Calculations on Ba3Nb3O6(BO3)2 (P-62m) with r²SCAN (remark: the magnetic order is undecided) yield a magnetic moment of 0.15 Bohr magnetons per atom.

Calculations on LiGaGe₆ (P6₁) with r2SCAN+rVV10 yield a magnetic moment of 0.00 Bohr magnetons per atom.